| formula | symmetry | method | result |
|---|---|---|---|
| C₂₀H₁₄O₂ | P-1, no. 2 | r2SCAN+rVV10 | C 2p orbital occupancy per atom 2.8; DOS-weighted average of E − E_VBM over occupied C 2p states -4.34 eV; H 1s orbital occupancy per atom 0.7; DOS-weighted average of E − E_VBM over occupied H 1s states -5.31 eV; O 2p orbital occupancy per atom 4.6; DOS-weighted average of E − E_VBM over occupied O 2p states -2.87 eV |
| LaPdZn₃ | P6₃/mmc, no. 194 | DFT (r2SCAN) | La 5d orbital occupancy per atom 3.0; centre of gravity of the occupied La 5d states with respect to the Fermi energy -2.01 eV; La 4f orbital occupancy per atom 0.1; centre of gravity of the occupied La 4f states with respect to the Fermi energy -1.68 eV; Pd 4d orbital occupancy per atom 9.5; centre of gravity of the occupied Pd 4d states with respect to the Fermi energy -3.32 eV |
| Rb2S2 | Immm | r2SCAN+rVV10 | Rb 4p orbital occupancy per atom 6.0; DOS-weighted average of E − E_VBM over occupied Rb 4p states -10.93 eV; S 3p orbital occupancy per atom 4.9; DOS-weighted average of E − E_VBM over occupied S 3p states -2.09 eV |
| Na₂Tl₂B₁₀O₁₇ | C2/c, no. 15 | DFT (r2SCAN) | O 2p orbital occupancy per atom 4.9; DOS-weighted average of E − E_VBM over occupied O 2p states -3.18 eV |
| Sc₃MnFe₈ | R3m, no. 160 | DFT (r2SCAN) | Sc 3d orbital occupancy per atom 2.0; centre of gravity of the occupied Sc 3d states with respect to the Fermi energy -1.47 eV; Mn 3d orbital occupancy per atom 5.6; centre of gravity of the occupied Mn 3d states with respect to the Fermi energy -2.13 eV; Fe 3d orbital occupancy per atom 6.8; centre of gravity of the occupied Fe 3d states with respect to the Fermi energy -1.99 eV |
| MnIn₂F₆ | P-1, no. 2 | r2SCAN+U | Mn 3d orbital occupancy per atom 5.1; DOS-weighted average of E − E_VBM over occupied Mn 3d states -2.12 eV; In 5s orbital occupancy per atom 0.8; DOS-weighted average of E − E_VBM over occupied In 5s states -4.18 eV; In 5p orbital occupancy per atom 0.8; DOS-weighted average of E − E_VBM over occupied In 5p states -3.95 eV |
| Sr₂AgGa₄Sn₃ | P-4m2, no. 115 | DFT (r2SCAN) | Sn 5s orbital occupancy per atom 1.3; centre of gravity of the occupied Sn 5s states with respect to the Fermi energy -7.93 eV; Sn 5p orbital occupancy per atom 2.9; centre of gravity of the occupied Sn 5p states with respect to the Fermi energy -3.51 eV |
| Rb₂AuGaCl₆ | P1, no. 1 | r2SCAN+rVV10 | Ga 4p orbital occupancy per atom 1.5; Cl 3p orbital occupancy per atom 5.5; DOS-weighted average of E − E_VBM over occupied Cl 3p states -2.48 eV |
| YFe5B2 | Immm | DFT (r2SCAN) | Y 4d orbital occupancy per atom 2.3; centre of gravity of the occupied Y 4d states with respect to the Fermi energy -2.50 eV; Fe 3d orbital occupancy per atom 6.7; centre of gravity of the occupied Fe 3d states with respect to the Fermi energy -2.58 eV; B 2p orbital occupancy per atom 2.8; centre of gravity of the occupied B 2p states with respect to the Fermi energy -3.66 eV |
| Cs₃BiF₆ | P2₁/c, no. 14 | DFT (r2SCAN) | Cs 5p orbital occupancy per atom 5.9; DOS-weighted average of E − E_VBM over occupied Cs 5p states -6.33 eV; Bi 6s orbital occupancy per atom 1.9; DOS-weighted average of E − E_VBM over occupied Bi 6s states -7.15 eV; Bi 6p orbital occupancy per atom 1.0; DOS-weighted average of E − E_VBM over occupied Bi 6p states -3.70 eV |
| ordered Ag₃In₁.₅Al₀.₅ | P2₁/m, no. 11 | DFT (r2SCAN) | Ag 4d orbital occupancy per atom 9.8; centre of gravity of the occupied Ag 4d states with respect to the Fermi energy -5.32 eV; In 5s orbital occupancy per atom 1.3; centre of gravity of the occupied In 5s states with respect to the Fermi energy -5.82 eV; In 5p orbital occupancy per atom 2.4; centre of gravity of the occupied In 5p states with respect to the Fermi energy -3.62 eV |
| Ba₄ZnIn₃ | P4/mmm, no. 123 | DFT (r2SCAN) | Ba 5p orbital occupancy per atom 6.0; centre of gravity of the occupied Ba 5p states with respect to the Fermi energy -14.07 eV; Zn 3d orbital occupancy per atom 10; centre of gravity of the occupied Zn 3d states with respect to the Fermi energy -7.24 eV; In 5s orbital occupancy per atom 1.7; centre of gravity of the occupied In 5s states with respect to the Fermi energy -4.99 eV |
| CaZn₂AlSi | Imm2, no. 44 | DFT (r2SCAN) | Zn 3d orbital occupancy per atom 9.9; centre of gravity of the occupied Zn 3d states with respect to the Fermi energy -7.95 eV; Al 3p orbital occupancy per atom 2.9; centre of gravity of the occupied Al 3p states with respect to the Fermi energy -3.87 eV; Si 3p orbital occupancy per atom 3.8; centre of gravity of the occupied Si 3p states with respect to the Fermi energy -3.36 eV |
| La₆Sb₅Se | C2/m, no. 12 | r2SCAN+rVV10 | La 5d orbital occupancy per atom 2.0; La 4f orbital occupancy per atom 0.2; centre of gravity of the occupied La 4f states with respect to the Fermi energy -1.79 eV; Sb 5s orbital occupancy per atom 1.5; centre of gravity of the occupied Sb 5s states with respect to the Fermi energy -8.99 eV; Sb 5p orbital occupancy per atom 3.7 |
| Ca₆Rh₅O₁₅ | R32, no. 155 | DFT (r2SCAN) | Rh 4d orbital occupancy per atom 7.1; DOS-weighted average of E − E_VBM over occupied Rh 4d states -3.52 eV; O 2p orbital occupancy per atom 5.0; DOS-weighted average of E − E_VBM over occupied O 2p states -3.84 eV |
| SrCuSi3 | I4mm | DFT (r2SCAN) | Cu 3d orbital occupancy per atom 9.7; centre of gravity of the occupied Cu 3d states with respect to the Fermi energy -4.09 eV; Si 3p orbital occupancy per atom 3.0; centre of gravity of the occupied Si 3p states with respect to the Fermi energy -3.85 eV |
| Ac2MgNpS6 | P21/c | r2SCAN+rVV10 | Ac 6d orbital occupancy per atom 1.7; Ac 5f orbital occupancy per atom 0.5; DOS-weighted average of E − E_VBM over occupied Ac 5f states -3.23 eV; Np 6d orbital occupancy per atom 2.4; Np 5f orbital occupancy per atom 3.9; DOS-weighted average of E − E_VBM over occupied Np 5f states -0.61 eV |
| HfRhPdGa | F-43m | DFT (r2SCAN) | Ga 4s orbital occupancy per atom 1.1; centre of gravity of the occupied Ga 4s states with respect to the Fermi energy -7.40 eV; Ga 4p orbital occupancy per atom 2.4; centre of gravity of the occupied Ga 4p states with respect to the Fermi energy -3.62 eV |
| K₂OsCdH₆ | P-3m1, no. 164 | DFT (r2SCAN) | H 1s orbital occupancy per atom 1.3; DOS-weighted average of E − E_VBM over occupied H 1s states -3.44 eV |
| filled skutterudite ThPt₄Ge₁₂ | - | DFT (r2SCAN) | Ge 4s orbital occupancy per atom 1.4; centre of gravity of the occupied Ge 4s states with respect to the Fermi energy -8.26 eV; Ge 4p orbital occupancy per atom 2.6; centre of gravity of the occupied Ge 4p states with respect to the Fermi energy -3.25 eV |
| Y3Rh9Sn3B2 | P-62m | DFT (r2SCAN) | Sn 5p orbital occupancy per atom 2.7; centre of gravity of the occupied Sn 5p states with respect to the Fermi energy -3.77 eV; B 2p orbital occupancy per atom 2.4; centre of gravity of the occupied B 2p states with respect to the Fermi energy -3.97 eV |
| LaAuIn₃ | I4mm, no. 107 | DFT (r2SCAN) | La 5d orbital occupancy per atom 2.0; centre of gravity of the occupied La 5d states with respect to the Fermi energy -2.10 eV; La 4f orbital occupancy per atom 0.2; centre of gravity of the occupied La 4f states with respect to the Fermi energy -1.34 eV; Au 5d orbital occupancy per atom 9.5; centre of gravity of the occupied Au 5d states with respect to the Fermi energy -5.13 eV |
| PtAu2Ga2Sn2 | C2/m | DFT (r2SCAN) | Ga 4p orbital occupancy per atom 2.1; centre of gravity of the occupied Ga 4p states with respect to the Fermi energy -3.60 eV; Sn 5s orbital occupancy per atom 1.6; centre of gravity of the occupied Sn 5s states with respect to the Fermi energy -7.17 eV; Sn 5p orbital occupancy per atom 2.4; centre of gravity of the occupied Sn 5p states with respect to the Fermi energy -3.71 eV |
| K2NaPuF6 | P21/c | r2SCAN+U | F 2p orbital occupancy per atom 5.6; DOS-weighted average of E − E_VBM over occupied F 2p states -5.06 eV |